First-principles data

crystal; space group; system; functional; result
CdI2-type PtO2; -; compare: structure; RPBE against the same structure; relative energy ΔE_RPBE with respect to the trial's reported lower-energy structure -58 meV per atom
RuFeSb4; P2/m; -; r2SCAN; net spin moment 0.00 Bohr magnetons per atom
TiZnLi2O4; Pmn21; -; HSE06; computed E_g 6.01 eV
MnCo2P2; P4mm; -; the learned potential PET-OMATPES, at its own relaxed structure and not DFT's; "volume V after geometry optimisation with a machine-learned force field 14.35 Å³ per atom; formation energy ΔE_f with structures relaxed and evaluated by a machine-learned interatomic potential -0.457 eV/atom; energy relative to competing phases from a machine-learning potential at its own optimized geometries 160 meV per atom"